Calculated properties

Formula  Space group  System  Functional  Result
K2Mg(CO3)2·4H2O  P21/c  (10-2) surface, ending in H over K, from the bulk band edges  HSE  conduction band minimum below the vacuum level -0.59 eV
Gd2Zn(SO4)2(TeO3)2  P-1  (011) surface, ending in O over half a plane of S2O2, O, O and Gd  r²SCAN  site-projected magnetic moment of the outermost Gd atoms 6.84 μ_B